Simulation summary

Q: What does DFT (PBE) give for ordered W₀.₅Mo₀.₅N (P6̄m2, #187)?
A: The unit-cell parameter a is 2.859 angstrom, the cell length c is 11.49 angstrom, the crystallographic density D_x is 12.57 g/cc, the mean distance to the closest neighbouring atom is 2.178 angstrom, the smallest first-neighbour distance of tungsten is 2.175 angstrom and the maximum first-shell bond length around tungsten is 2.200 angstrom.